Calculations on AgLa<sub>2</sub>Si (No. 225) with GGA-PBEsol yield a lowest optical phonon frequency at Γ (imaginary shown as negative) of 72.79 cm⁻¹.

Calculations on Fe2AsBr (R3m) with MACE-MPA-0 (machine-learned potential) (remark: not the ground state; doubtful: it relaxed to a cell whose proportions differ from the given one's by over 8%) yield a lowest optical phonon frequency at Γ (imaginary shown as negative) of 50.76 cm⁻¹.

With PET-OMat-S (machine-learned potential), we obtain for Sn<sub>2</sub>CuNi<sub>2</sub> (No. 156) a lowest optical phonon frequency at Γ (imaginary shown as negative) of 97.15 cm⁻¹.

Calculations on LaCr2AlO6 (R3) with GGA-PBEsol (remark: not the ground state) yield a lowest optical phonon frequency at Γ (imaginary shown as negative) of 116.5 cm⁻¹.

With GGA-PBEsol, we obtain for Cu<sub>3</sub>Ag (No. 59) a lowest optical phonon frequency at Γ (imaginary shown as negative) of 66.74 cm⁻¹.

Calculations on ordered GaP<sub>0.75</sub>As<sub>0.25</sub> (No. 160) with r²SCAN yield a lowest optical phonon frequency at Γ (imaginary shown as negative) of 60.47 cm⁻¹, an average high-frequency dielectric constant of 9.803 and a zero-frequency electronic refractive index (directional average) of 3.131.

Calculations on SnNiAuAg (No. 156) with HSE yield a lowest optical phonon frequency at Γ (imaginary shown as negative) of 50.92 cm⁻¹.

Calculations on GaCoFe (No. 194) with MACE-MPA-0 (machine-learned potential) yield a lowest optical phonon frequency at Γ (imaginary shown as negative) of -113.9 cm⁻¹.

Calculations on ZrVCrN<sub>3</sub> (No. 156) with PET-OMat-S (machine-learned potential) yield a lowest optical phonon frequency at Γ (imaginary shown as negative) of 111.6 cm⁻¹.

Calculations on RhCo<sub>3</sub>Pt<sub>2</sub> (No. 25) with MACE-MPA-0 (machine-learned potential) yield a lowest optical phonon frequency at Γ (imaginary shown as negative) of 77.97 cm⁻¹.

Calculations on ZnCdPb<sub>2</sub>Se<sub>4</sub> (No. 6) with PET-MAD-S 1.6 (machine-learned potential) yield a lowest optical phonon frequency at Γ (imaginary shown as negative) of 10.10 cm⁻¹.

Calculations on HgK<sub>2</sub>F<sub>6</sub> (No. 225) with PET-MAD-S 1.6 (machine-learned potential) yield a lowest optical phonon frequency at Γ (imaginary shown as negative) of 41.97 cm⁻¹.

Calculations on Li<sub>2</sub>GeO<sub>3</sub> (No. 36) with GGA-PBEsol yield a lowest optical phonon frequency at Γ (imaginary shown as negative) of 150.8 cm⁻¹, an average high-frequency dielectric constant of 3.062 and a zero-frequency electronic refractive index (directional average) of 1.750. Experiment gives it a refractive index of 1.73 (orthorhombic, at 589 nm, single value).

With MACE-MPA-0 (machine-learned potential), we obtain for Sr2BiTaO6 (Fm-3m) a lowest optical phonon frequency at Γ (imaginary shown as negative) of -205.0 cm⁻¹.

Calculations on MnSr<sub>2</sub>N<sub>2</sub>O<sub>8</sub> (No. 12) with MACE-MPA-0 (machine-learned potential) yield a lowest optical phonon frequency at Γ (imaginary shown as negative) of 73.65 cm⁻¹.

Calculations on Cu<sub>3</sub>AgMo<sub>2</sub>Nb<sub>2</sub> (No. 99) with PET-OMat-S (machine-learned potential) yield a lowest optical phonon frequency at Γ (imaginary shown as negative) of -42.46 cm⁻¹.

With PET-OMat-S (machine-learned potential), we obtain for Sc<sub>3</sub>GeN (No. 221) a lowest optical phonon frequency at Γ (imaginary shown as negative) of 111.8 cm⁻¹.

With GGA-PBEsol, we obtain for PtNb (No. 10) a lowest optical phonon frequency at Γ (imaginary shown as negative) of 91.36 cm⁻¹, a reflectance at 589 nm of 59.48 %, a refractive index at 589 nm of 3.542, a 589 nm extinction coefficient of 3.787, a refractive index at 193 nm of 1.517 and a 193 nm extinction coefficient of 2.540.

Calculations on CrIr7 (Fm-3m) with HSE yield a lowest optical phonon frequency at Γ (imaginary shown as negative) of 115.1 cm⁻¹.

Calculations on Na2Li2TaO4 (C2/m) with PET-OMat-S (machine-learned potential) yield a lowest optical phonon frequency at Γ (imaginary shown as negative) of 135.2 cm⁻¹.

With SevenNet-l3i5 (machine-learned potential), we obtain for GdPd2In3 (P6/mmm) a lowest optical phonon frequency at Γ (imaginary shown as negative) of -58.09 cm⁻¹.

Calculations on TiHfGe (No. 189) with PET-MAD-S 1.6 (machine-learned potential) yield a lowest optical phonon frequency at Γ (imaginary shown as negative) of 93.81 cm⁻¹.

With SevenNet-0 (machine-learned potential), we obtain for La<sub>5</sub>As<sub>4</sub>Bi (No. 139) a lowest optical phonon frequency at Γ (imaginary shown as negative) of 31.45 cm⁻¹.

Calculations on a sheet of MoWS<sub>3</sub>Se (-2% in-plane uniaxial strain perpendicular to the shortest lattice vector) with GFN1-xTB (tight binding) yield a lowest optical phonon frequency at Γ (imaginary shown as negative) of 105.4 cm⁻¹.